Computed values

Ge5Te6 [R-3m]
functional: DFT (r2SCAN)
calculated density: 6.13 g/cm3
formation energy ΔE_cp relative to the most competing phases: 41 meV/atom
cohesive energy: 3.02 eV/atom
DOS(E_F): 0.53 per eV per atom

Ba4P2O [I4/mmm]
functional: r2SCAN+rVV10
bulk modulus K: 47 GPa

SrCu3Sn4O12 (211) surface [Im-3]
functional: DFT (r2SCAN)
remark: may be polar
surface energy γ: 1.64 J/m2

CaGa (010) surface [Cmcm]
functional: DFT (r2SCAN)
surface energy γ: 0.53 J/m2

NbRuSb half-Heusler
functional: DFT (r2SCAN)
calculated density: 8.97 g/cm3
formation energy ΔE_cp relative to the most competing phases: -215 meV/atom
cohesive energy: 5.62 eV/atom

Ti3Nb2Ge3 [P63/mcm], double counting: fixed, bands: r2scan, kelvin: 600
functional: r2SCAN+DMFT at 600 K with a fixed double counting
percentage of magnetic-ion-derived states at the poorer edge of the DMFT gap E_g, reported as 0 if E_g is zero or set by a wide band: 0.00 %

V2IrB2 (031) surface [Pnnm]
functional: DFT (r2SCAN)
electron work function: 4.89 eV

LiMgAs [P4/nmm]
functional: the relaxation of a second structure type (r2SCAN+rVV10)
calculated E_g^KS(half-Heusler) − E_g^KS(initial phase): -0.03 eV
[V(half-Heusler) − V(initial)]/V(initial): -3.8 %

GdNi2B2 [I4/mmm]
functional: DFT (r2SCAN)
bulk modulus K: 137 GPa

Al4HfO8 [C2/m]
functional: G0W0 from r2SCAN, before the exciton
calculated G0W0 band gap without excitonic effects: 6.85 eV

CaBeAsF [P4/nmm]
functional: DFT (r2SCAN)
calculated density: 3.83 g/cm3
formation energy ΔE_cp relative to the most competing phases: -14 meV/atom
cohesive energy: 4.49 eV/atom

B2 TiAl [Pm-3m]
functional: DFT (r2SCAN)
volume per atom: 15.9 Å³ per atom